{"compound": "Ba4Fe2CuBi8", "space_group": "I-42m", "method": "PBE", "enthalpy of formation [eV per atom]": -0.4}
{"compound": "GaAl₇As₄Sb₄", "space_group": "Cm", "system": "(100) in-plane biaxial strain of -1.5%", "method": "optB88-vdW", "average electron effective mass [m0]": 0.14}
{"compound": "InAlN₂", "space_group": "R3m", "method": "PET-OMAD-S (machine-learned potential)", "G_Hill [GPa]": 72.88, "E_VRH [GPa]": 189.6, "stiffness matrix element C11 [GPa]": 265.5, "stiffness matrix element C12 [GPa]": 101.3, "stiffness matrix element C13 [GPa]": 90.09, "stiffness matrix element C33 [GPa]": 338.4}
{"compound": "Y3InC", "space_group": "Pm-3m", "system": "-2.4% biaxial strain in the (110) plane", "method": "r²SCAN", "mean atomic volume [Å3/atom]": 23}